According to DFT-r2SCAN, an atomically thin sheet of Nb2MoReSeS7 (-1.5% biaxial strain in its plane) has a density of states within about 0.2 eV of the Fermi level of 0.326 states/eV per atom, an energy relative to the unstrained cell of 7.262 meV/atom and a mean in-plane stress, positive in tension of -2.515 N/m.

According to PBE+D3(BJ), indium(II) sulfide [F-43m, no. 216] has a density of states within about 0.2 eV of the Fermi level of 0.581 states/eV per atom, a mean Fermi velocity of 4.628 10⁵ m/s and an energy relative to the P63/mmc structure of 307.0 meV/atom.

At the DFT-PBE level, InBAs2 [P3m1, no. 156] shows a density of states within about 0.2 eV of the Fermi level of 0.175 states/eV per atom and a mean Fermi velocity of 4.131 10⁵ m/s.

At the DFT-PBEsol level, nickel(II) selenide [P4_2/mmc, no. 131] (-1.5% uniaxial strain along [001]) (remark: doubtful: the average over energy may be far from the value at the Fermi level itself, and can even change the other way) shows a density of states within about 0.2 eV of the Fermi level of 0.408 states/eV per atom.

At the DFT-PBE level, MoCoNiCu [I-4m2] (+0.75% shear strain between [110] and [001]) shows a density of states within about 0.2 eV of the Fermi level of 0.819 states/eV per atom, a mean Fermi velocity of 2.733 10⁵ m/s, an energy relative to the unstrained cell of 0.215 meV/atom and a shear stress of 0.756 GPa.

According to DFT-PBE, hexagonal tungsten monocarbide [P-6m2, no. 187] (-3% biaxial strain in the (0001) plane) has a density of states within about 0.2 eV of the Fermi level of 0.127 states/eV per atom, an energy relative to the unstrained cell of 55.92 meV/atom and a mean in-plane stress, positive in tension of -29.83 GPa.

According to DFT-r2SCAN, MgCd3 [Pm-3m] has a density of states within about 0.2 eV of the Fermi level of 0.351 states/eV per atom and a mean Fermi velocity of 12.81 10⁵ m/s.

At the DFT-r2SCAN level, HfNbCr2Mo4 [P4/mmm, no. 123] (+2% uniaxial strain along [001]) (remark: doubtful: the average over energy may be far from the value at the Fermi level itself, and can even change the other way) shows a density of states within about 0.2 eV of the Fermi level of 0.714 states/eV per atom.

At the DFT-PBE level, Co3PdSi4 [R3, no. 146] (at 16 GPa) shows a density of states within about 0.2 eV of the Fermi level of 0.401 states/eV per atom.

According to AM05, HfTiVN3 [I4mm, no. 107] has a density of states within about 0.2 eV of the Fermi level of 0.516 states/eV per atom.

According to PW91, MgYAuCd [F-43m, no. 216] (on the lattice of MgYAuIn) has a density of states within about 0.2 eV of the Fermi level of 0.528 states/eV per atom and a mean Fermi velocity of 6.369 10⁵ m/s.

At the DFT-r2SCAN level, RuCo2Si6 [Immm, no. 71] shows a density of states within about 0.2 eV of the Fermi level of 0.414 states/eV per atom.

According to LAK, germanium ditelluride [P4_2/mnm, no. 136] has a density of states within about 0.2 eV of the Fermi level of 0.763 states/eV per atom.

According to DFT (LDA), TiPd2Te4Se2 [P3m1, no. 156] has a density of states within about 0.2 eV of the Fermi level of 0.528 states/eV per atom.

At the DFT-PBE level, Pd7Ga3 [C2/m, no. 12] (-1% biaxial strain in the (001) plane) shows a density of states within about 0.2 eV of the Fermi level of 0.297 states/eV per atom, an energy relative to the unstrained cell of 2.087 meV/atom and a mean in-plane stress, positive in tension of -2.286 GPa.

According to DFT-PBEsol, Ti2NbTa2C5 [R3m, no. 160] (-2% uniaxial strain along [0001]) has a density of states within about 0.2 eV of the Fermi level of 0.320 states/eV per atom, an energy relative to the unstrained cell of 6.355 meV/atom and a uniaxial stress, positive in tension of -9.457 GPa.